DFT results

PBE run on LaYTa2O8 (C2), +0.75% biaxial strain in the (001) plane finished: E_strain = 0.741 meV/atom, mean in-plane stress σ_∥ (positive = tensile) = 1.182 GPa